bare W(110), reaction MoCl5 → MoCl5* (between the inhibitors) at a full inhibitor layer of 1-octanethiol (bound by OctSH → C8H17S* + ½ H2; 6.1 per nm²), less one molecule per cell,, 1.48 nm² cell, gas at 10 Pa; transition-state theory on r²SCAN+rVV10 (remark: not checked against measurements; from a constrained structure, not a true saddle; the adsorbed precursor is ionized, so this holds only at about one per cell; the inhibitors move aside, over an unknown barrier; the top may be a constrained point on the way into the layer; with estimated vibrations); Arrhenius activation energy of the surface reaction starting from the adsorbed state at 400 °C: 0.47 eV; log10 of the forward prefactor in s⁻¹ at 400 °C, with the adsorbed state as the initial state: 12.2; log k (base 10, k in s⁻¹) for the surface reaction from the adsorbed state at 400 °C: 8.7
pristine Cu(111), H2 adsorbed on a full inhibitor layer of thiophene (bound by thiophene → C4H3S* + ½ H2; 4.7 per nm²), 1.48 nm² cell, gas at 10 Pa; transition-state theory on rev-vdW-DF2//r²SCAN+rVV10 (remark: r2SCAN+rVV10 missed its lab check on layers' densities and losses); base-10 logarithm of the equilibrium fractional coverage of the intact adsorbate at 250 °C, without reactions: -7.4